First-principles data

## BaAgPSe4 [I-4]
PBEsol results
remark: doubtful: it relaxed to a cell whose proportions differ from the given one's by over 8%
lowest ω_opt(Γ) (< 0 if imaginary): -29.06 cm⁻¹
reflectivity at 589 nm: 21.51 %
index of refraction at 589 nm: 2.670
imaginary part of the refractive index at 589 nm: 0.373
index of refraction at 193 nm: 1.929
imaginary part of the refractive index at 193 nm: 1.445